Simulation summary

Hf2NbCN2(110) (I4mm), t_film = 11.2 Å by rMS-RPBEl (remark: doubtful: it includes the strain energy of another functional's geometry) → surface energy σ 1.38 J/m2
L12 VRh3(311), t_film = 4.5 Å by HSE12s → density of states N(E) averaged over approximately E_F ± 0.2 eV 0.459 states/eV per atom
VHfTaO6(100) (P42nm), t_film = 4.7 Å by CHGNet 0.3.0 (machine-learned potential) → surface energy σ 0.88 J/m2
PtZn4Ag4 (Cm) by HISS → theoretical energy gap 0.00 eV
SnTe (tin(II) telluride) (Pnma), Se_Te, x_Se = 25% by HSE → theoretical largest energy gap near the Fermi level 0.785 eV, theoretical HOMO-LUMO gap 0.785 eV; vs experiment: undoped SnTe (NaCl type, Fm-3m): band gap = 0.18 eV (at L)
Ge2As2Te5 (P-3m1), Re_Te (next to 3 As), 1 in every 20 substituted by HSE → theoretical largest energy gap near the Fermi level 0.573 eV, theoretical HOMO-LUMO gap 0.000 eV
LaCoNi (P-6m2), neutral N interstitial, 24-atom cell by PBEsol+DMFT → maximum dynamically screened moment of a d shell in the paramagnetic state 0.652 μ_B, largest instantaneous d-shell magnetic moment 1.577 μ_B
ordered Si0.5Ge0.25Sn0.25 (R-3m), B_Si (next to 3 Ge and 1 Sn), 1 in every 16 substituted by optB88-vdW → density of states N(E) averaged over approximately E_F ± 0.4 eV 0.106 states/eV per atom
FeRuGa (Pm) by r²SCAN → average volume per atom 13.4 Å³ per atom
LaPdCuSn2 (P4/nmm) by HISS → density of states N(E) averaged over approximately E_F ± 0.2 eV 0.322 states/eV per atom
Hf3Al2(100) (P42/mnm), t_film = 11.2 Å by GGA-PBEsol → surface energy σ 2.15 J/m2
CaB2GeO6 (R-3), Bi_Ge, 1 in every 4 substituted by MS-PBEl → theoretical largest energy gap near the Fermi level 3.238 eV, theoretical HOMO-LUMO gap 0.340 eV